Calculated properties

Formula; Symmetry; Theory; Result
cubic MgPd2Au; Fm-3m; r2SCAN; "interband ε_2 at 0.5 eV 28; interband ε_2 at 0.75 eV 47; interband ε_2 at 1 eV 37; interband ε_2 at 1.25 eV 24; interband ε_2 at 1.5 eV 26; interband ε_2 at 2 eV 13"
cubic Cr23C6; Fm-3m; r2SCAN; "interband ε_2 at 0.5 eV 66; interband ε_2 at 0.75 eV 55; interband ε_2 at 1 eV 45; interband ε_2 at 1.25 eV 39; interband ε_2 at 1.5 eV 34; interband ε_2 at 2 eV 30"
monoclinic CuCoTe4; C2/m; r2SCAN; "interband ε_2 at 3 eV 11; interband ε_2 at 5 eV 5.7"
rhombohedral Mo3Cr3Si2; R32; r2SCAN; "interband ε_2 at 0.5 eV 65; interband ε_2 at 0.75 eV 53; interband ε_2 at 1 eV 38; interband ε_2 at 1.25 eV 32; interband ε_2 at 1.5 eV 36; interband ε_2 at 2 eV 38"
orthorhombic Rh3Al5; Cmmm; r2SCAN; "interband ε_2 at 3 eV 14; interband ε_2 at 5 eV 11"
orthorhombic CaPdSn6; Amm2; r2SCAN; "interband ε_2 at 3 eV 12; interband ε_2 at 5 eV 5.0"
monoclinic HfTa5C4; C2/m; r2SCAN; "interband ε_2 at 0.5 eV 45; interband ε_2 at 0.75 eV 36; interband ε_2 at 1 eV 29; interband ε_2 at 1.25 eV 26; interband ε_2 at 1.5 eV 25; interband ε_2 at 2 eV 19"
tetragonal K2Ga2Sn; I4/mmm; r2SCAN; "interband ε_2 at 3 eV 14; interband ε_2 at 5 eV 4.5"
tetragonal SrCrO3; -; r²SCAN+U; "interband ε_2 at 3 eV 2.9; interband ε_2 at 5 eV 3.9"
orthorhombic La4IrTe3; Cmmm; r²SCAN+rVV10; "interband ε_2 at 0.5 eV 35; interband ε_2 at 0.75 eV 15; interband ε_2 at 1 eV 6.0; interband ε_2 at 1.25 eV 3.6; interband ε_2 at 1.5 eV 4.9; interband ε_2 at 2 eV 3.9"
tetragonal ScTiCo2; P4/mmm; r2SCAN; "interband ε_2 at 0.5 eV 11; interband ε_2 at 0.75 eV 4.1; interband ε_2 at 1 eV 6.8; interband ε_2 at 1.25 eV 13; interband ε_2 at 1.5 eV 17; interband ε_2 at 2 eV 19"
tetragonal Ba2Ag3AuGa4; P-4m2; r2SCAN; "interband ε_2 at 3 eV 4.8; interband ε_2 at 5 eV 5.5"
orthorhombic Nb2PdPt3; Pmm2; r2SCAN; "interband ε_2 at 0.5 eV 31; interband ε_2 at 0.75 eV 26; interband ε_2 at 1 eV 25; interband ε_2 at 1.25 eV 23; interband ε_2 at 1.5 eV 21; interband ε_2 at 2 eV 23"
ScMgIn; P63/mmc; r2SCAN; "interband ε_2 at 3 eV 17; interband ε_2 at 5 eV 6.6"
cubic HfCo4Ir; F-43m; r2SCAN; "interband ε_2 at 0.5 eV 119; interband ε_2 at 0.75 eV 82; interband ε_2 at 1 eV 64; interband ε_2 at 1.25 eV 33; interband ε_2 at 1.5 eV 35; interband ε_2 at 2 eV 19"
tetragonal CaNiRuGa2; I-4m2; r2SCAN; "interband ε_2 at 0.5 eV 33; interband ε_2 at 0.75 eV 30; interband ε_2 at 1 eV 49; interband ε_2 at 1.25 eV 38; interband ε_2 at 1.5 eV 26; interband ε_2 at 2 eV 17"
tetragonal Ta4Rh5Ir4; I4/m; r2SCAN; "interband ε_2 at 3 eV 28; interband ε_2 at 5 eV 14"
rhombohedral Bi2Sb2Te3; R-3m; r²SCAN+rVV10; "interband ε_2 at 0.5 eV 44; interband ε_2 at 0.75 eV 45; interband ε_2 at 1 eV 46; interband ε_2 at 1.25 eV 53; interband ε_2 at 1.5 eV 60; interband ε_2 at 2 eV 44"
SrF; Fddd; r2SCAN; "interband ε_2 at 3 eV 0.64; interband ε_2 at 5 eV 1.1"
tetragonal La2Rh4PtGe3; P-4m2; r2SCAN; "interband ε_2 at 0.5 eV 74; interband ε_2 at 0.75 eV 40; interband ε_2 at 1 eV 37; interband ε_2 at 1.25 eV 32; interband ε_2 at 1.5 eV 30; interband ε_2 at 2 eV 17"
orthorhombic SrPdZn2Si; Imm2; r2SCAN; "interband ε_2 at 0.5 eV 12; interband ε_2 at 0.75 eV 27; interband ε_2 at 1 eV 24; interband ε_2 at 1.25 eV 21; interband ε_2 at 1.5 eV 25; interband ε_2 at 2 eV 16"
hexagonal Nb4AlC2S; P-6m2; r2SCAN; "interband ε_2 at 0.5 eV 76; interband ε_2 at 0.75 eV 51; interband ε_2 at 1 eV 53; interband ε_2 at 1.25 eV 33; interband ε_2 at 1.5 eV 22; interband ε_2 at 2 eV 14"
La2PtAuGe4; Amm2; r2SCAN; "interband ε_2 at 3 eV 14; interband ε_2 at 5 eV 8.2"
monoclinic CaY2ScBi4; P2/m; r²SCAN+rVV10; "interband ε_2 at 0.5 eV 2.7; interband ε_2 at 0.75 eV 18; interband ε_2 at 1 eV 19; interband ε_2 at 1.25 eV 17; interband ε_2 at 1.5 eV 12; interband ε_2 at 2 eV 10"
tetragonal PtAgAuZn; P4mm; r2SCAN; "interband ε_2 at 0.5 eV 39; interband ε_2 at 0.75 eV 31; interband ε_2 at 1 eV 27; interband ε_2 at 1.25 eV 26; interband ε_2 at 1.5 eV 20; interband ε_2 at 2 eV 11"
Ta2RhPt6; C2/m; r2SCAN; "interband ε_2 at 0.5 eV 69; interband ε_2 at 0.75 eV 54; interband ε_2 at 1 eV 44; interband ε_2 at 1.25 eV 49; interband ε_2 at 1.5 eV 44; interband ε_2 at 2 eV 27"
hexagonal Sc3Hf4; P63/m; r2SCAN; "interband ε_2 at 0.5 eV 51; interband ε_2 at 0.75 eV 41; interband ε_2 at 1 eV 33; interband ε_2 at 1.25 eV 26; interband ε_2 at 1.5 eV 22; interband ε_2 at 2 eV 21"
hexagonal Sc3IrGa3Si2; P-62m; r2SCAN; "interband ε_2 at 0.5 eV 25; interband ε_2 at 0.75 eV 9.3; interband ε_2 at 1 eV 13; interband ε_2 at 1.25 eV 21; interband ε_2 at 1.5 eV 18; interband ε_2 at 2 eV 21"
Sc2MgAg3; P4/mmm; r2SCAN; "interband ε_2 at 0.5 eV 56; interband ε_2 at 0.75 eV 36; interband ε_2 at 1 eV 18; interband ε_2 at 1.25 eV 13; interband ε_2 at 1.5 eV 13; interband ε_2 at 2 eV 10"
Bi9I2; P21/m; r²SCAN+rVV10; "interband ε_2 at 0.5 eV 29; interband ε_2 at 0.75 eV 13; interband ε_2 at 1 eV 17; interband ε_2 at 1.25 eV 13; interband ε_2 at 1.5 eV 14; interband ε_2 at 2 eV 27"
orthorhombic Ba3AgTl2; Cmmm; r2SCAN; "interband ε_2 at 0.5 eV 36; interband ε_2 at 0.75 eV 46; interband ε_2 at 1 eV 40; interband ε_2 at 1.25 eV 24; interband ε_2 at 1.5 eV 17; interband ε_2 at 2 eV 11"
B2 VFe; -; r2SCAN; "interband ε_2 at 0.5 eV 39; interband ε_2 at 0.75 eV 23; interband ε_2 at 1 eV 17; interband ε_2 at 1.25 eV 27; interband ε_2 at 1.5 eV 22; interband ε_2 at 2 eV 16"